Within ωB97M-V/SMD//B3LYP-D4, the aqueous cleavage of the Zn-O bond of Zn(OH)(H2O)2-OZn(OH)(H2O)2 (a cluster model of an oxide of In, Ga, Zn or Sn, such as IGZO or ITO) by H2O2 (keeping its O-O bond) (3 further explicit waters, etchant at 1 mol/L, a path on which the metal first binds the new group) (remark: this method missed its lab check; includes the metal's uptake of water; the metal may hold too few waters; forms with a further bridge, which can be much lower, were left out) is found to have an electronic energy of the reactant complex relative to the separated reactants of -85.2 kJ/mol, an electronic energy of the first transition state relative to the separated reactants (Zn-O forms and 2 H transfers) of -46.6 kJ/mol, an electronic energy of the intermediate relative to the separated reactants (with the bond whole and a new group other than water on the metal) of -74.7 kJ/mol, an electronic energy of the second transition state relative to the separated reactants (Zn-O breaks) of -48.5 kJ/mol and an electronic energy of the product complex relative to the separated reactants of -56.8 kJ/mol.